Computed values

- Ni2Ag2Sn3 [Amm2]: DFT-HSE06 (remark: doubtful: it includes the strain energy of another functional's geometry) energy of formation 0.12 eV/atom
- Y2ScBN4 [I-4m2]: PET-MAD-S 1.6 (machine-learned potential) energy of formation -1.05 eV/atom
- CdOsBr₆ [R3̄]: DFT-r2SCAN energy of formation -0.56 eV/atom
- InGeSb [R3m]: PET-OMAD-S (machine-learned potential) energy of formation 0.08 eV/atom